DFT results

According to r²SCAN, Y3IrGa5 (P-62m) has a plasma frequency of 3.11 eV, an rms Fermi velocity ⟨v_F²⟩^(1/2) of 4.90 ×10⁵ m/s, a bulk resistivity × electron mean free path of 26.1 ×10⁻¹⁶ Ω m², a plasma frequency along the direction where it is lowest of 2.94 eV, a maximum plasma frequency of 3.19 eV and a resistivity–mean free path product along the best axis of 25.0 ×10⁻¹⁶ Ω m². According to r²SCAN, Na2MnVSe4 (P2/m) has an E_f of -1.09 eV atom⁻¹. At the r²SCAN level, CsCu3TiS4 (P2_1/m) shows a Bader partial charge averaged over Cs sites of 0.85 e, a Bader partial charge averaged over Cu sites of 0.47 e, a Bader partial charge averaged over Ti sites of 1.70 e and a Bader partial charge averaged over S sites of -0.99 e. At the r2SCAN+rVV10 level, La3PSe2 (P-3m1) shows an optical absorption per unit volume of a small spherical particle in water between 400 and 700 nm of 12 μm²/μm³ and an optical absorption per unit volume of a small spherical particle in water between 700 and 1350 nm of 28 μm²/μm³. According to r²SCAN, Pd5CuAl6 (Cmmm) has a Cu–Al nearest-neighbor distance of 2.61 Å and a Pd–Al nearest-neighbor distance of 2.62 Å. According to r2SCAN+rVV10, C10H14B2Cl4N2O4Pd (P-1) has an effective mass of electrons of 1.60 m0. According to r²SCAN, LaCoIn2 (Cmcm) has a La–Co nearest-neighbor distance of 2.25 Å and a Co–In nearest-neighbor distance of 2.79 Å. At the r2SCAN with spin–orbit coupling level, KAlP (C2/m) shows an energy separation of the spin-split valence bands of 0.00 meV, a valence-band spin-splitting coefficient α of 0.00 eV Å, a spin splitting Δ_CB of 0.00 meV and a conduction-band spin-splitting coefficient α of 0.00 eV Å.